Simulation summary

Compound; Space group; Case; Method; κ_L along the highest-κ_L direction (BTE, MLIP, 300 K) [W m-1 K-1]; min. principal κ_L (300 K, BTE, MLIP) [W m-1 K-1]; Ratio of κ_L along the most conductive direction to that along the least conductive at 300 K (Boltzmann transport, ML interatomic potential); Tr(κ_L)/3 of the isotope-pure crystal at 300 K from the phonon Boltzmann equation with an ML interatomic potential [W m-1 K-1]; Average fractional linewidth Γ/ω at T = 300 K from the phonon BTE with an ML potential [%]; Thermal-conductivity-weighted median phonon mean free path at 300 K from the BTE with a machine-learning interatomic potential [nm]
NbAuCu2Se4; P-42m; temperature: 300; PET-OMAD; 1.73; 1.65; 1.04; 1.69; 3.4; 52.7
anatase HfO2; I41/amd; temperature: 300; PET-OMAD; 17.38; 9.10; 1.91; 14.67; 1.6; 32.8